First-principles data

Cs2SeF2Br3Cl (Fmm2)
functional: LDA
computed band gap: 1.83 eV

LaAuTe2 (C2/m)
functional: r2SCAN+D4
remark: doubtful: it includes the strain energy of another functional's geometry
ΔH_f: -1.08 eV atom⁻¹

LaNi3Cu2 (P6/mmm), (0001) in-plane biaxial strain of -2.4%
functional: r2SCAN+SOC
mean density of states in a window of roughly ±0.2 eV centred on E_F: 0.554 states/eV per atom
strain energy per atom: 14.22 meV per atom
mean in-plane stress σ_∥ (positive = tensile): -6.785 GPa

Al2NP (P3m1), +1.6% biaxial strain in the (11-20) plane
functional: r2SCAN
computed band gap: 0.00 eV

Ti2Cu3Ag (P-6m2)
functional: SCAN
computed band gap: 0.00 eV

Sc3S2 (R-3m), +2.25% shear strain between [11-20] and [0001]
functional: r2SCAN
mean density of states in a window of roughly ±0.2 eV centred on E_F: 0.856 states/eV per atom
strain energy per atom: 1.768 meV per atom
shear component of the stress tensor: 1.254 GPa

1T-SnSe2, uniaxially strained by +2% along [0001]
functional: r2SCAN+rVV10
strain energy per atom: 0.721 meV per atom
applied uniaxial stress (σ > 0 for tension): 0.461 GPa

1T-TaSe2 (P-3m1), +1.6% [11-20] uniaxial strain, lateral dimensions fixed
functional: r2SCAN+D3(BJ)
remark: without LO-TO splitting
highest optical phonon frequency at Γ: 265 cm^-1